* CuAlS2 (No. 166): DFT-PBEsol calculated smallest direct gap 1.983 eV [observed: CuAlS2 (chalcopyrite, I-42d): band gap = 3.5 eV]
* Ga3Mn2 (No. 83), no spin: DFT-PBEsol volume 12.9 Å³ per atom
* SnCl3F3Si (No. 12): rVV10 mean electron mass 0.87 electron masses
* In2GaPBi2 (No. 119), +1.2% shear strain between [001] and [110]: DFT (LDA) density of states within about 0.2 eV of the Fermi level 0.064 states/eV per atom, energy relative to the unstrained cell 0.374 meV/atom, shear stress 0.338 GPa